Computed values

HfNbV4 [R-3m] by PBE -> crystallographic density Dx 8.337 g/cc, average nearest-neighbor distance ⟨dNN⟩ 2.674 angstrom, unit cell dimension a 5.101 angstrom, c lattice constant 25.20 angstrom, average distance between Nb and its 16 nearest neighbours 3.004 angstrom
MgCdZn4O6 [Cm] by PBE -> bulk modulus B 120 GPa
NbTi3O8 [Cmmm], V substituting for Ti (site 2 of 2), 1 in 6 by WC -> near-Fermi-level density of states (DOS, window half-width ≈ 0.4 eV) 0.375 states/eV per atom, near-EF spin polarization 31.48 %, total spin magnetic moment of the cell 2.812 μ_B, maximum atom-resolved spin moment 1.540 μ_B
TiV3Al2C2 [P3m1], neutral aluminum antisite on the titanium site (Al_Ti), 32 atoms per supercell, pure elements as reference by r²SCAN+rVV10 -> formation energy 1.75 eV
ordered Sn0.125Si0.875 [P-43m] by PBE -> E_form 0.08 eV per atom
InAlS3 [Cm], sheet, 1 layer by revPBE+D3(BJ) -> calculated smallest valence-to-conduction band gap at the same k-point 2.112 eV
TaW2HfSe8 [P-6m2], phosphorus incorporated on the selenium sublattice (P_Se) (site 2 of 4), P doping level: 12.5% by LDA -> near-Fermi-level density of states (DOS, window half-width ≈ 0.4 eV) 0.379 states/eV per atom
Cu3Au5 [I4/mmm], neutral N interstitial, 32-atom cell, Au-rich by SevenNet-l3i5 (machine-learned potential) -> formation energy 2.43 eV